formula  symmetry  system  theory  remark  result
K8SeS3  Pm-3m  -  revPBE  -  mean electron effective mass 0.37 electron masses
CrMoN2  P-3m1  -2.25% biaxial strain in the (11-20) plane  MACE-MPA-0 (machine-learned potential)  -  volume 9.1 Å³ per atom
cubic K3Sb  Fm-3m  with the lattice vectors of K3Bi  optB88-vdW  without LO-TO splitting  highest zone-center phonon frequency 112 cm⁻¹
AuCl4Cu3  I4/mmm  -  GFN1-xTB (tight binding)  -  volume 18.2 Å³ per atom
C5Ta3W2  R-3m  under 6 GPa  WC  -  computed band gap 0.00 eV
NbO8ScTaY  P2  uniaxial strain ∥ [001]: -2.4%  DFT-r2SCAN  -  computed smallest direct gap 4.350 eV
BiCuSeO  P4/nmm  -3% biaxial strain in the (110) plane, other dimensions held  PET-OMat-S (machine-learned potential)  -  lowest optical phonon at the zone centre (negative if imaginary) 56.20 cm⁻¹
Al10NbTi  R-3  -  PET-OMAD-S (machine-learned potential)  -  shear modulus (Hill average) 66.75 GPa; Young's modulus (Hill average) 162.0 GPa; elastic constant C11 155.4 GPa; elastic constant C12 46.43 GPa; elastic constant C13 60.87 GPa; elastic constant C33 213.4 GPa